* 3.12 cat.% La + 3.12 cat.% Ga co-doped tetragonal Hf₀.₅Zr₀.₅O₂ (P42/nmc) with compensating O vacancies on 1.56% of O sites, unstressed, disorder represented by a single Hf₁₅Zr₁₅LaGaO₆₃ quasirandom cell: r2SCAN+rVV10 (remark: the cell is held, and may deform if free) effective frequency of the polar phonons 193 cm^-1
* Ce-substituted HfO₂ with the tetragonal P42/nmc structure and an Ce cation fraction of 25%, unstressed, disorder represented by a single Hf₂₄Ce₈O₆₄ quasirandom cell: r2SCAN+rVV10 (remark: the tetragonal cell is distorted, and is tetragonal only on average; the cell is held, and may deform if free) effective frequency of the polar phonons 166 cm^-1
* tetragonal (P42/nmc) HfO2 with Sc on 6.25% of the cation sites and Ta on 6.25% of the cation sites, stress-free, one quasi-random Hf28Sc2Ta2O64 cell: r2SCAN+rVV10 (remark: the cell is held, and may deform if free) effective frequency of the polar phonons 152 cm^-1
* Zn and V co-doped wurtzite AlN (16.7% and 8.33% of cation sites, respectively), unstressed, disorder represented by a single Al₃₆Zn₈V₄N₄₈ quasirandom cell: r2SCAN+rVV10 (remark: the gap is narrow, which makes responses unsure) ω_eff,⊥ of the polar phonons (⊥ c) 610 cm^-1, effective polar phonon frequency (∥ c) 564 cm^-1
* tetragonal (P42/nmc) HfO2 with B on 12.5% of the cation sites and compensating vacancies on 3.12% of the O sites, stress-free, one quasi-random Hf28B4O62 cell: r2SCAN+rVV10 (remark: the tetragonal cell is distorted, and is tetragonal only on average; the cell is held, and may deform if free) effective frequency of the polar phonons 233 cm^-1
* tetragonal (P42/nmc) ZrO2 with Ge on 3.12% of the cation sites and Ti on 3.12% of the cation sites, stress-free, one quasi-random Zr30GeTiO64 cell: r2SCAN+rVV10 (remark: the cell is held, and may deform if free) effective frequency of the polar phonons 217 cm^-1
* HfO₂ in the tetragonal P42/nmc structure with Dy replacing 12.5% of the cations, charge-balanced by vacancies on 3.12% of the O sites, unstressed, disorder represented by a single Hf₂₈Dy₄O₆₂ quasirandom cell: r2SCAN+rVV10 (remark: the tetragonal cell is distorted, and is tetragonal only on average; the cell is held, and may deform if free) effective frequency of the polar phonons 230 cm^-1
* P42/nmc tetragonal Hf₀.₅Zr₀.₅O₂:(Ga,F), Ga on 6.25% of cation sites, F on 3.12% of anion sites, unstressed, disorder represented by a single Hf₁₅Zr₁₅Ga₂O₆₂F₂ quasirandom cell: r2SCAN+rVV10 (remark: the tetragonal cell is distorted, and is tetragonal only on average; the cell is held, and may deform if free) effective frequency of the polar phonons 184 cm^-1